Within r2SCAN+rVV10, C15H16N2O2 (P-1) is found to have an energy above the convex hull of 168 meV/atom, an energy of cohesion of 4.97 eV per atom and a mass density of 1.33 g/cc.

B2 Cu2 S3 Se1 (C2) was studied in r²SCAN, where its energy above the convex hull equals 21 meV/atom, its energy of cohesion equals 4.32 eV per atom and its mass density equals 4.57 g/cc.

Cl2 Mn1 O6 Sb4 (P212121) was studied in r2SCAN+U, where its Mn spin moment magnitude (with SOC) equals 4.20 μB and its net spin moment μS from a spin-orbit calculation equals 2.50 μB per formula unit.

Within r²SCAN, Hf3 Mn1 N4 (I4/mmm) is found to have a manganese electric field gradient (Vzz) of 1.57 ×10²¹ V/m², an electric field gradient asymmetry η at the manganese nucleus of 0.04, an abs(CQ) for Mn of 12.5 MHz and a highest nuclear quadrupole resonance frequency of manganese of 3.76 MHz.